First-principles data

Task: estimate the r²SCAN+rVV10 result for an α-CaF2(110)/orthorhombic YAlO3(100) junction, lattice match 2.
Answer: work of separation per unit area 1.32 J/m², shortest film–substrate distance 2.17 Å and interface dipole potential -0.903 eV

Q: What does r²SCAN+rVV10 with HSE06 band edges give for a film of cubic SrS(100) on tetragonal Cu2HgSiTe4(001)?
A: The valence band offset of the film with respect to the substrate is -1.58 eV and the conduction band offset of the film with respect to the substrate is 1.15 eV.

Task: estimate the r2SCAN result for MnSc3N4 (space group Pm-3m, cubic).
Answer: theoretical density 4.67 g/cm3, energy relative to the most stable decomposition products 34 meV per atom, atomisation energy per atom 6.06 eV atom⁻¹ and N(EF) 0.09 per eV per atom

Task: estimate the r²SCAN+rVV10 result for a cubic ZnTe(100)/3R-CuCrO2(1-102) junction.
Answer: work of separation per unit area 0.814 J/m², shortest film–substrate distance 2.00 Å and interface dipole potential 0.549 eV

Q: What does r²SCAN+rVV10 give for the Ir(111)–fluorite-type CaF2(110) interface (remark: this method failed a lab check: a work of adhesion's change between two substrates)?
A: The interface separation energy is 0.550 J/m², the work of adhesion Wad (at most 2γ_metal) is 0.549 J/m² and the Young–Dupré contact angle is 144 deg.

Task: estimate the r²SCAN+rVV10 result for a 3C-Ag(111)/hexagonal GaN(11-20) junction.
Answer: shortest film–substrate distance 2.35 Å and interface dipole potential 0.119 eV

Task: estimate the r²SCAN+rVV10 result for Pm-3m TmMg(100) on Fm-3m SrO(100) (remark: this method failed a lab check: work of separation).
Answer: work of separation per unit area 1.79 J/m²

Q: What does r²SCAN+rVV10 with HSE06 band edges give for SnSe2 on GeS?
A: The conduction band offset of the top layer with respect to the bottom layer is -1.78 eV.

Task: estimate the r2SCAN result for D019 yttrium trialuminide.
Answer: −ΔE for reaction with Mg(s) 0.00 eV per Mg atom and first-stage gravimetric Mg uptake capacity 0.0 %

Task: estimate the r²SCAN+rVV10 with HSE06 band edges result for a film of tetragonal SrMoO4(112) on rhombohedral RbHoO2(10-14) (remark: 4f levels left out).
Answer: valence band offset of the film with respect to the substrate -1.55 eV and conduction band offset of the film with respect to the substrate -1.43 eV

Q: What does r2SCAN give for HfSi on ZnS(110)?
A: The specific interfacial energy is -0.292 J/m².

Task: estimate the r2SCAN result for Ti2AlN (space group R-3m) (partner: Mg(0001)).
Answer: work of adhesion at the interface with Mg(0001) calculated with the r2SCAN functional 2.95 J/m² and wetting ratio Wad/2γ with Mg(0001) (r²SCAN) 2.42

Task: estimate the r²SCAN+rVV10 result for a body-centered cubic W(110)/t-ZrO2(001) junction, lattice match 3.
Answer: shortest film–substrate distance 2.04 Å and interface dipole potential 0.381 eV

In experiments on Mg on Si, the Schottky barrier for electrons is 0.4 eV (300 K, n-type, approximate) and the Schottky barrier for holes is 0.56 eV (single crystal, (111) face, p-type, C-V).
Q: What does r²SCAN with HSE06 band edges give for the Si(111)–Mg interface?
A: The φBn is 0.459 eV and the φBp is 0.660 eV.

Task: estimate the r²SCAN+rVV10 with HSE06 band edges result for a film of trigonal MgCl2(0001) on hexagonal MgTe(10-10).
Answer: valence band offset of the film with respect to the substrate -2.87 eV and conduction band offset of the film with respect to the substrate 1.02 eV

Task: estimate the r2SCAN result for YNi2Si2 (space group I4/mmm).
Answer: theoretical density 5.89 g/cm3, energy relative to the most stable decomposition products -60 meV per atom, atomisation energy per atom 5.43 eV atom⁻¹ and N(EF) 0.60 per eV per atom

Q: What does r²SCAN+rVV10 give for a 3C-Ag(111)/t-HfO2(100) junction, lattice match 4 (remark: this method failed a lab check: work of separation)?
A: The work of separation per unit area is 0.978 J/m².

Q: What does r²SCAN+rVV10 with HSE06 band edges give for the trigonal Ti6O(10-10)/cubic BAs(110) interface (remark: this method failed a lab check: a barrier's change between two metals on one substrate)?
A: The φBn is 1.18 eV and the φBp is 0.573 eV.

Q: What does HSE06+SOC give for an In0.25Ga0.75As0.25Sb0.75/In0.125Al0.875As heterostructure, (001) orientation, at the in-plane lattice constant of InP?
A: The conduction band offset of the second layer with respect to the first layer is 0.196 eV, the valence band offset of the first layer with respect to the second layer is 1.08 eV, the calculated band gap Eg of the first layer is 0.403 eV and the calculated band gap Eg of the second layer is 1.68 eV.

Q: What does r2SCAN give for Ta6C5 (space group C2/m, monoclinic)?
A: The r2SCAN work of adhesion Wad to α-Al₂O₃(0001) is 0.72 J/m², the excess energy per unit area of the interface with (0001)-oriented sapphire at the r²SCAN level is 3.11 J/m² and the r2SCAN ratio of work of adhesion on sapphire(0001) to work of cohesion is 0.18.

Task: estimate the r²SCAN+rVV10 result for an orthorhombic BeSiN2(010)/trigonal La2O2S(0001) junction.
Answer: work of separation per unit area 2.41 J/m², shortest film–substrate distance 1.67 Å and interface dipole potential 2.40 eV

Task: estimate the r2SCAN result for Zr3In5Te2 (space group I4/mmm, tetragonal).
Answer: bulk modulus B 85 GPa

Q: What does a dielectric-dependent hybrid+SOC give for PbZr0.25Sn0.75O3/Ba0.5Sr0.5Zr0.25Hf0.75O3 on PbZr0.25Sn0.75O3(001) (remark: this method failed a lab check: barrier for electrons)?
A: The conduction band offset of the second layer with respect to the first layer is 1.17 eV.

Q: What does r²SCAN+rVV10 give for a trigonal Ta2C(10-10)/hexagonal AlN(10-10) junction (remark: this method failed a lab check: work of separation)?
A: The work of separation per unit area is 4.50 J/m².

Q: What does PBEsol give for Ca2MgTeO6 (space group P2_1/c, monoclinic)?
A: The bulk modulus B is 134 GPa.

Task: estimate the r²SCAN+rVV10 result for F-43m GaSb(110) on Pnma PbBr2(100).
Answer: work of separation per unit area 0.468 J/m², shortest film–substrate distance 2.49 Å and interface dipole potential -0.510 eV

Task: estimate the PBEsol result for NiZnAl2 (space group P4_2/mnm, tetragonal).
Answer: bulk modulus B 114 GPa

Q: What does r²SCAN+rVV10 with HSE06 band edges give for a film of hexagonal MoSe2(0001) on trigonal AgScSe2(10-10)?
A: The valence band offset of the film with respect to the substrate is 0.350 eV and the conduction band offset of the film with respect to the substrate is 0.400 eV.

Q: What does r2SCAN give for ordered In0.75Ga0.25N (space group Pmn2_1, orthorhombic)?
A: The V/N is 14 Å³/atom.

Q: What does r2SCAN give for W2Mn3Ge (space group P6_3/mmc, hexagonal)?
A: The ΔHf is 0.0 eV atom⁻¹.

Q: What does r²SCAN+rVV10 give for I4/mcm CoSn2(100) on P63mc ZnO(10-10)?
A: The shortest film–substrate distance is 2.28 Å and the interface dipole potential is -0.138 eV.

Q: What does HSE06+SOC give for an In0.3125Ga0.6875As/In0.0625Al0.625Ga0.3125As0.8125Sb0.1875 heterostructure, (001) orientation, at the in-plane lattice constant of In0.25Al0.75As?
A: The conduction band offset of the second layer with respect to the first layer is 0.776 eV, the valence band offset of the first layer with respect to the second layer is 0.110 eV, the calculated band gap Eg of the first layer is 0.801 eV and the calculated band gap Eg of the second layer is 1.69 eV.